| Formula | Case | Functional | Remark | Theoretical band gap (counting any defect levels) [eV] |
|---|---|---|---|---|
| cation–anion co-doped tetragonal HfO$_{2}$ (P42/nmc) with Sc on 3.12% of cation sites and F on 1.56% of anion sites | σ = 0, single SQS configuration, Hf$_{31}$ScO$_{63}$F | HSE06 on r²SCAN+rVV10 geometries | not checked against measurements | 6.32 |